At the PBEsol level, Hg1 S2 Zn1 in P3m1, trigonal (remark: doubtful) shows a Tr(κL)/3 at 300 K of 2.027 W m-1 K-1, a κL perpendicular to c at 300 K of 2.360 W m-1 K-1, a lattice thermal conductivity in the c direction at 300 K of 1.362 W m-1 K-1 and an orientation-averaged phonon thermal conductivity at 300 K for isotopically pure material of 2.066 W m-1 K-1.
According to GW (G0W0 from PBEsol), Ruddlesden-Popper Sr2TiO4 in I4/mmm has a computed Eg^dir of 4.071 eV.
According to PET-OMAD-S (machine-learned potential), KNbS2 in P63/mmc has a bulk modulus of 75 GPa.
At the PET-OMAD-S (machine-learned potential) level, C2 Hf1 Ta1 in R3̄m, rhombohedral shows a bulk modulus of 268 GPa.
According to PBEsol, B1 Ga1 P1 Sb1 in P3m1, trigonal (-1.5% uniaxial strain parallel to [0001]) (remark: doubtful) has a mean transverse normal strain of 0.192 %.
At the PBEsol level, NaCl-type calcium selenide (biaxial ε∥ = -1%, (001) plane) shows a lowest q = 0 optical phonon frequency ν_opt (minus sign if imaginary) of 175.5 cm⁻¹, a Tr(κL)/3 at 300 K of 16.72 W m-1 K-1, a κL perpendicular to c at 300 K of 17.57 W m-1 K-1, a lattice thermal conductivity in the c direction at 300 K of 15.02 W m-1 K-1 and an orientation-averaged phonon thermal conductivity at 300 K for isotopically pure material of 18.23 W m-1 K-1.
According to PBEsol, vacancy-ordered double perovskite Rb2PtCl6 in Fm-3m has an enthalpy of formation of -1.31 eV/atom. Measurements on it find a formation enthalpy of -1245.6 kJ/mol (298 K).
According to revPBE, Ca1 Cd2 P2 in P3̄m1, trigonal (using the CaZn₂P₂ cell parameters) has an electron effective mass of 0.46 m_e.
At the r2SCAN level, O4 Os1 Zn1 in P2/c, monoclinic shows a computed band-gap energy of 0.00 eV.
At the PBEsol level, MoSi2-type AlAu₂ shows a ρ of 14.44 g/cm^3, an avg. NN distance rNN of 2.722 Å, a cell length a of 3.323 Å, a unit-cell parameter c of 8.765 Å and an average distance from the Al site to its 10 nearest neighbors of 2.779 Å.
According to PET-OMat-S (machine-learned potential), Al2 B1 P3 in I4̄m2, tetragonal (+0.5% uniaxial strain parallel to [100]) has an energy relative to the unstrained structure of 0.181 meV/atom and an axial stress under uniaxial loading (tensile positive) of 0.718 GPa.
At the PBE level, diamond-cubic Ge in Fd-3m (+1.5% biaxial strain in the (001) plane) shows an energy relative to the unstrained structure of 3.676 meV/atom and a half-trace of the in-plane stress tensor (compression negative) of 1.577 GPa.